Q: What does HSE give for Sr3La3Al3Ti2ReO18 (P-1, #2) (remark: the magnetic order is undecided)?
A: The largest atomic moment is 1.31 μB, the magnetisation is 0.00 T and the lead of parallel spins over the best other order is -66 meV per magnetic atom.